Compound	Symmetry	Method	Remark	m_e* [mₑ]
ScIn2AlN4	Cmmm	GGA-PBEsol	-	0.17
monoclinic In₂N₄ScY	C2/m, #12	r²SCAN	-	0.22
monoclinic Ga₅InSe₃Te₃	Cm, #8	HLE17	-	0.33
orthorhombic BGa₂P₃	Imm2, #44	DFT-LDA	-	0.33
triclinic In₂O₃S₃Si₂	P1, #1	optB88-vdW	-	0.54
tetragonal AgBr₄Li₃	I4̄2m, #121	r2SCAN+SOC	-	0.39
tetragonal BaCa₂PSb	P4mm, #99	HSE	-	0.47
triclinic AsAu₂InS₄	P1, #1	HLE17	-	0.65
orthorhombic Ba₂HfOS₃	Immm, #71	HSE	-	0.57
Ag2HfCl6	P-31m	DFT-LDA	doubtful	1.28
cubic BaCaO₈Y₄	F4̄3m, #216	GGA-PBEsol	-	0.45
Mg6SnO8	Fm-3m	r²SCAN	-	0.36